Calculated properties

* Zn$_2$O(SO$_4$) (No. 12), (1 0 0) slab, terminated by 2 O, with Zn beneath: r²SCAN theoretical forbidden gap width at the crystal surface 3.96 eV
* (31$\bar{4}$2)-oriented Ba$_3$In(BO$_3$)$_3$ surface (No. 148), terminated by Ba (out of Ba$_3$B$_3$O$_3$), with O, half a layer of O, half a layer of O, Ba$_2$B$_3$O$_3$ (out of Ba$_3$B$_3$O$_3$) and 3 O beneath: r²SCAN theoretical forbidden gap width at the crystal surface 2.57 eV
* (1 1 0)-oriented wolframite-type magnesium tungstate surface (No. 13), O-terminated, with O beneath: r²SCAN theoretical forbidden gap width at the crystal surface 3.31 eV
* (1 0 0)-oriented ordered Hg$_{0.5}$Cd$_{0.5}$S surface (No. 31), HgCdS$_2$-terminated, with HgCdS$_2$ beneath: r²SCAN+rVV10 theoretical forbidden gap width at the crystal surface 0.62 eV
* (1 $\bar{1}$ 1)-oriented barium hexafluoroantimonate surface (No. 2), F-terminated, with F and F beneath: r²SCAN+rVV10 theoretical forbidden gap width at the crystal surface 5.71 eV
* (1 0 0)-oriented AuIn$_5$Te$_8$ surface (No. 5), InTe$_2$-terminated, with Te beneath: r²SCAN+rVV10 theoretical forbidden gap width at the crystal surface 0.37 eV
* (10$\bar{1}$2)-oriented CaZrTeO$_6$ surface (No. 163), O-terminated, with O, O and O beneath: r²SCAN theoretical forbidden gap width at the crystal surface 2.60 eV
* (1 0 1)-oriented LiGdCl$_4$ surface (No. 88), Cl-terminated, with Li beneath: r²SCAN theoretical forbidden gap width at the crystal surface 3.22 eV